First-principles data

compound & symmetry & case & method & remark & result \\
\hline
beta-K2Hg3Ge2S8 & - & - & r2SCAN+rVV10 & - & theoretical smallest valence-to-conduction band gap at the same k-point 2.362 eV \\
HfZr2N3 & I4/mmm, no. 139 & - & PET-MAD-S 1.6 (machine-learned potential) & - & bulk modulus B 214 GPa \\
LaAsO4 & I4_1/amd, no. 141 & at 16 GPa & PET-OMat-S+D3(BJ) (machine-learned potential) & without LO-TO splitting & highest optical phonon frequency at Γ 921 cm^-1 \\
ZrV2N3 & I4/mmm, no. 139 & - & PW91 & - & theoretical E_gap 0.00 eV \\
Ba2NbSnO6 & P4/mmm & +0.75% biaxial strain in the (001) plane & DFT-PBE & - & (001) out-of-plane strain -0.478 % \\
MnSbS3 & R-3, no. 148 & -2.4% biaxial strain in the (0001) plane, other dimensions held & vdW-DF-C09 & - & net magnetization 0.00 μB per atom \\
CoNi2Cu & P4mm, no. 99 & -2% biaxial strain in the (001) plane & DFT-PBE & - & (001) out-of-plane strain 2.373 % \\
MgAg2SiS4 & I-4, no. 82 & - & hybrid DFT (HSE06) & - & theoretical E_gap 3.01 eV \\